{"formula": "Bi2Sb4SeTe8", "case": "neutral Te-on-Bi antisite (TeBi) (next to 2 Se and 4 Te) in a sheet, 30-atom cell", "xc": "r²SCAN", "geometric thickness (center to center of the outermost atoms) [Å]": 7.535, "mean outward displacement of first-shell atoms from the defect site [Å]": 0.033, "largest atomic shift in the host crystal [Å]": 0.499}
{"formula": "PdCoSn4", "sg": "P4/mmm", "xc": "r²SCAN", "V/N [A^3/atom]": 21.0}
{"formula": "InCuTiMg", "case": "film with its surfaces parallel to the (110) planes, about 11 Å thick, with Al for the outermost In", "xc": "GGA-PBEsol", "calculated energy gap [eV]": 0.00}
{"formula": "AlMnGe", "sg": "I4mm", "xc": "SevenNet-0 (machine-learned potential)", "single-crystal elastic constant C44 [GPa]": 70.05, "νH": 0.353, "speed of sound (longitudinal, polycrystalline) [km/s]": 5.401, "transverse acoustic velocity vT in polycrystalline form [km/s]": 2.574, "θD^el [K]": 362.6}
{"formula": "PdV4", "sg": "Fmmm", "case": "(100) surface, 10.7 Å film", "xc": "HSEsol", "electronic DOS in a window of about ±0.2 eV centered on the Fermi energy [states/eV per atom]": 0.754}
{"formula": "YTeBr", "sg": "Pmmn", "case": "sheet, 2 layers", "xc": "r2SCAN+D3(BJ)", "calculated energy gap [eV]": 1.69}
{"formula": "Ag2GaBS4", "sg": "I-4", "case": "(100) surface, 11.0 Å film", "xc": "r²SCAN", "γ_surf [J/m2]": 0.73}
{"formula": "Zn3Cd4MgS8", "sg": "Cm", "case": "Cu substituting for Cd (CuCd) (site 3 of 4), 25% Cu", "xc": "r²SCAN", "unit-cell edge length a [Å]": 26.85, "lattice parameter b [Å]": 3.917, "c [Å]": 6.814, "mean distance between the dopant and its 4 nearest neighbours [Å]": 2.302, "volume change per atom [%]": -4.717}
{"formula": "AgZnSr8", "sg": "Cmmm", "xc": "WC", "V/N [A^3/atom]": 38.9}
{"formula": "TaNiO4", "sg": "I41md", "case": "(100) surface, 9.8 Å film", "xc": "r2SCAN+rVV10", "maximum atom-resolved spin moment [Bohr magnetons]": 1.574}
{"formula": "Ni2PdTi2", "sg": "P4/mbm", "case": "(100) surface, 13.5 Å film", "xc": "AM05", "E_vac − EF [eV]": 3.44}
{"formula": "Ti2SbTe2", "sg": "R-3m", "case": "neutral Sb self-interstitial (Sb_i), 35-atom cell, from the pure elements", "xc": "HSE06+D3(BJ)", "remark": "doubtful: it includes the strain energy of another functional's geometry", "formation energy [eV]": 1.62}
{"formula": "Zn7Ta6", "sg": "R-3m", "case": "Al substituting for Zn (AlZn) (6-fold site), 3.57% Al", "xc": "GGA-PBEsol", "electronic DOS in a window of about ±0.4 eV centered on the Fermi energy [states/eV per atom]": 0.547}
{"formula": "TiTl2FCl4", "sg": "P4/mmm", "case": "Se substituting for Cl (SeCl), 1 in 16", "xc": "HSE", "unit-cell edge length a [Å]": 7.611, "c [Å]": 3.957, "⟨dNN⟩ at the dopant site [Å]": 2.302, "volume change per atom [%]": 0.119}
{"formula": "Ti2Cl3Br3", "sg": "P-62m", "case": "neutral missing Br atom (VBr), 24-atom cell", "xc": "MGGAC", "calculated width of the largest electronic gap close to EF [eV]": 1.308, "calculated gap between the highest occupied and lowest unoccupied levels [eV]": 0.000}
{"formula": "monoclinic ZrO2", "sg": "P21/c", "case": "vanadium substituting for Zr, 1 in 8", "xc": "GGA-PBEsol", "cell spin magnetic moment [Bohr magnetons]": 1}